Computed values

1. BaMg7O8 (barium magnesium oxide) (#187): AM05 (remark: doubtful: the cell and its end members may not have kept one structure) ΔH_mix relative to BaO (P63/mmc) and MgO (P63/mmc) 217.5 meV/atom
2. Ba3MgO4 (barium magnesium oxide) (#194): PBEsol (remark: doubtful: the cell and its end members may not have kept one structure) ΔH_mix relative to BaO (P63/mmc) and MgO (P63/mmc) 308.2 meV/atom